Computed values

[GGA-PBEsol] ordered Sc0.5In0.5N (space group Pmc2_1): lowest ω_opt(Γ) (< 0 if imaginary) = 81.72 1/cm
[r2SCAN+SOC] Al2ZnAu8 (space group P-1): average DOS within approximately ±0.4 eV of the Fermi level = 0.233 states/eV per atom
[HSE] Cd3Pb4S5Te2 (space group Cm): computed widest band gap in the vicinity of the Fermi level = 1.343 eV, computed gap between the highest occupied and lowest unoccupied levels = 1.343 eV
[r2SCAN+SOC] SnV8 (space group I4/mmm): computed band-gap energy = 0.00 eV
[r2SCAN-L] PtSn2S4Se2 (space group Cm), two-dimensional structure, 1 layer (remark: doubtful): CBM depth below vacuum = 4.82 eV
[r²SCAN] BaCaCuAl (space group R3m), neutral Ca-on-Ba antisite, 28-atom cell: average DOS within approximately ±0.4 eV of the Fermi level = 0.843 states/eV per atom
[HSE] NbTaSi2P2 (space group P4mm): average DOS within approximately ±0.4 eV of the Fermi level = 0.178 states/eV per atom
[WC] Cu2Bi2SrBaS6 (space group Amm2) (remark: doubtful: it includes the strain energy of another functional's geometry): formation energy from the elements = -0.96 eV per atom